First-principles data

[CCSD(T) with measured sublimation enthalpies] reaction MoH2Cp2(g) + 20/3 O3(g) → Mo(s) + 10 CO2(g) + 6 H2(g): reaction enthalpy ΔH at T = 298 K = -53.70 eV